First-principles data

compound & space group & system & theory & remark & result \\
\hline
Li$_{3}$AgLu$_{4}$Te$_{8}$ & P$\bar{3}$m1 & - & r2SCAN & - & median energy of optical transitions 4.514 eV \\
Li4HF3 & Pm-3m & - & PBEsol & - & average electron effective mass 1.25 m_e \\
DyCuNiGe2 & I-4m2 & - & LDA & - & near-E$_{F}$ spin polarization -88.43 %; largest on-site spin moment 4.707 μB \\
Si2C3 & Imma & +1.6% biaxial strain in the (010) plane & optB88-vdW & - & calculated energy band gap 0.00 eV \\
LiAgScAlSe$_{4}$ & Ama2 & - & HSE06 & - & energy per atom referenced to the I$\bar{4}$ atomic arrangement 77.97 meV per atom \\
Au6SnBi & Pmm2 & - & AM05 & doubtful: it includes the strain energy of another functional's geometry & E$_{form}$ -0.03 eV atom⁻¹ \\
Pd5Hf & Cmmm & - & PET-OMat-S (machine-learned potential) & - & E$_{form}$ -0.64 eV atom⁻¹ \\
MgZnNa$_{4}$Si$_{2}$Se$_{8}$ & Amm2 & at a pressure of 2 GPa & HSE06 & - & maximum distance from Mg to its first-shell neighbors 2.559 Å; relative volume change -4.924 % \\
SrLi$_{2}$Ag & Cmcm & - & PBEsol & - & E$_{form}$ -0.14 eV atom⁻¹ \\
In$_{3}$AsSb$_{2}$ & P$\bar{3}$m1 & +1.6% strain along the [0001] axis, no transverse cell relaxation & r2SCAN & - & DOS near E$_{F}$ (about ±0.4 eV) 0.499 states/eV per atom; strain energy 1.789 meV per atom; tension-positive uniaxial stress 1.337 GPa \\
Ba$_{5}$Hf$_{4}$O$_{13}$ & I4/mmm & ε_[001] = -1%, uniaxial & PBEsol & - & strain energy 1.289 meV per atom; tension-positive uniaxial stress -2.586 GPa \\
Pd$_{5}$PbSb & P4/mmm & - & PET-OMAD-S (machine-learned potential) & - & volume per atom 17.5 Å³/atom \\